Computed values

A chlorine–nitrogen defect pair (Cl_{O}–N_{O}) in beta-gallia (space group C2/m, no. 12) (in its lowest form at each charge) was studied in DFT-HSE06 (remark: the supercell may bias an open shell's anisotropy; not checked against measurements), where its minimum eigenvalue of the elastic dipole tensor P(q = +1), electron chemical potential at the VBM (positive for a defect that expands the host) equals 11.2 eV, its median eigenvalue of Pij for q = +1 and EF = Ev (positive = lattice expansion) equals 15.0 eV and its largest principal value of the elastic dipole tensor in charge state +1 with the Fermi level at the VBM (positive for lattice expansion) equals 15.4 eV.

Within HSE06-D3(BJ)//r2SCAN+rVV10 with a ωB97M-V cluster correction, the reaction SiHCl3(g) → SiHCl2* + Cl* (dissociative adsorption) at the two atoms of one dimer (bare Si and bare Si) on H-terminated Si(001)-(2×1) apart from the reaction site, with one subsurface C atom directly below the reaction site (2.36 nm² cell) (remark: not checked against measurements) is found to have an E_ads before reaction (negative = bound) of -0.56 eV and an overall reaction energy, from the separated reactants to the product of -2.75 eV.

an unsaturated bond on a Ge atom bonded to three other Ge atoms, close to the interface of HfO2 on Ge(001) (0.4 Å into the Ge from interface 1, the upper (001) face of Ge against HfO2) was studied in TASK (remark: one site in one model; shallow levels aren't counted), where its equilibrium charge state at EF = E_VBM of Ge equals 0.00 e and its charge state of lowest formation energy at the Ge conduction band minimum equals -1 e.

Within RPBE + a wind-force scattering model, the vacancy-mediated Rh self-diffusion jump in rhodium aluminide (space group Pm-3m, no. 221) (2.98 Å jump with fractional vector 1, 0, 0) (remark: the same calculation in r2SCAN missed its lab check; the scattering model may not suit this case; its sign is often wrong in transition metals) is found to have a wind effective valence times resistivity, K, with the current parallel to the atomic jump (negative sign for a wind force along the electron flow) of 83 μΩ-cm.

Within DFT-r2SCAN, H at an interstitial site in low-density amorphous InGaZnO4, ρ = 4.75 g cm⁻³ (168-atom sample no. 2, Fermi level at the conduction band minimum, against ½H2) (remark: a learned potential made the glass; not checked against measurements) is found to have a defect formation energy at the lowest-energy site, q = +1 of -1.12 eV and a lowest formation energy over sites at charge -1, considering only hydride configurations at -1 of 0.40 eV.

rock salt Al0.75Sc0.25N with Ga on 8.33% of the cation sites (stress-free, one quasi-random Al32Sc12Ga4N48 cell) was studied in DFT (LDA), where its unit-cell dimension a equals 4.150 Å.

gaseous SeMe(NCO) (name: (isocyanato)(methyl)selenium) was studied in r2SCAN-D4//ωB97X-D3(BJ) (remark: not checked against measurements), where its vertical ionization energy equals 8.46 eV, its adiabatic ionization energy (AIE) equals 8.34 eV, its adiabatic electron affinity equals 1.40 eV and its vertical electron detachment energy of the anion equals 2.93 eV.

Within harmonic transition-state theory on rev-vdW-DF2, the reaction Ti(C2H4)CpCl2* → TiCpCl2* + C2H4* on Al-terminated Al3Ti(110) (remark: this method missed its lab check on barriers) is found to have a log10(kf/s⁻¹) at 200 °C of 7.4, a log10(kf/s⁻¹) at 300 °C of 8.7, a log10(kf/s⁻¹) at 400 °C of 9.5 and a log10 of the reverse rate coefficient in s⁻¹ per surface site at 300 °C, for unit coverages of the reacting species of 4.0.

Within r2SCAN-D4//ωB97X-D3(BJ), the gas-phase dissociation SiBr2I2 → SiBr2I + I (remark: not checked against measurements) is found to have a bond cleavage energy at 0 K of 2.76 eV.

Within r2SCAN+rVV10, Hf0.5Zr0.5O2 in the polar orthorhombic Pca2_1 structure with Al replacing 12.5% and Ce replacing 6.25% of the cations, charge-balanced by vacancies on 3.12% of the O sites (stress-free, one quasi-random Hf13Zr13Al4Ce2O62 cell, single domain, axis 1 the long one and 3 along the polarization as counted from fluorite) (remark: not checked against measurements) is found to have an effective d33,f of a film clamped by its substrate, along c of -6.18 pm/V.

Hafnium-site silicon in monoclinic hafnium dioxide (charge +1, spin 1/2, about C1 symmetry, nucleus: O with 3 Hf at 2.07 to 2.15 Å, 4.2 Å from the atom with the most spin) was studied in DD-PBE0 on HSE06 geometries, where its ¹⁷O isotropic hyperfine coupling constant equals -4.18 MHz, its ¹⁷O dipolar hyperfine coupling T (A∥ = a_iso + 2T) equals -2.17 MHz, its e²qQ/h for ¹⁷O equals -1.13 MHz and its local spin population from Voronoi analysis equals 0.011 electrons.

Within r2SCAN with semicore states, an In atom (bonded to 6 O at 2.08 to 2.42 Å) in amorphous In-Ga oxide (In:Ga = 2:1) (defect-free, quenched sample 1) (remark: such values missed their lab check, which had only other elements; a learned potential made the glass) is found to have a nuclear quadrupole interaction constant C_Q(¹¹⁵In) of 375 MHz.

Within DFT-r2SCAN, (10-10) cleavage with H occupying interstitial sites on the fracture plane in aluminum nitride (space group P63mc, no. 186) (wurtzite structure, 6.47 H per nm² or 1 per primitive cell of the plane, neutral cell, cut between atomic planes 1.79 Å apart, with Al and N outermost on both sides, with H on the relaxed surface after cleaving) (remark: may depend on the slab's thickness; may be a surface state) is found to have an ionization energy from the highest occupied level of the H-containing surface of 3.51 eV.

An In atom (neighbours O at 2.07, 2.09, 2.12, 2.15, 2.33 and 2.39 Å; nearest metal In at 3.33 Å; 2.85 Å from the defect) at interstitial H (charge +1; as a hydroxyl; nearest metals In at 2.6 Å, In at 2.8 Å, In at 2.8 Å, In at 3.0 Å and Ga at 3.1 Å) in amorphous In-Ga-Zn oxide (In:Ga:Zn = 2:1:1) was studied in r2SCAN ΔSCF (remark: not checked against measurements; a learned potential made the glass; without the cell's charged background, about 0.2 eV higher per unit of positive charge), where its EB(In 3d) − ⟨EB(In 3d, defect-free film)⟩ equals -0.11 eV.

a freestanding (101)-oriented ZrO2 thin film 4 cation layers thick, cut from the ferroelectric orthorhombic Pca2_1 phase (polar axis c, bare) was studied in r2SCAN+rVV10 (remark: not checked against measurements), where its distance between cation planes 1 and 2, counting from the positively polarised side equals 1.339 Å, its distance between cation planes 2 and 3, counting from the positively polarised side equals 2.142 Å and its distance between cation planes 3 and 4, counting from the positively polarised side equals 1.536 Å.

antipolar orthorhombic (Pbca) Hf0.5Zr0.5O2 with Ga on 6.25% of the cation sites and Ta on 6.25% of the cation sites (stress-free, one quasi-random Hf14Zr14Ga2Ta2O64 cell) was studied in r2SCAN+rVV10 (remark: not checked against measurements), where its shortest pseudocubic lattice parameter equals 4.986 Å, its intermediate pseudocubic lattice constant equals 5.045 Å and its pseudocubic long-axis length equals 5.213 Å.